DFT results

## Ir6MoHf in Fm-3m, #225
r2SCAN results
calculated density: 19.98 g/cm³
energy relative to the most stable decomposition products: 4 meV/atom
cohesion energy: 7.44 eV per atom
total DOS at the Fermi energy: 0.42 per eV per atom

## MnCoF5 in C2/c, #15
r²SCAN+U results
calculated density: 3.89 g/cm³
energy relative to the most stable decomposition products: 91 meV/atom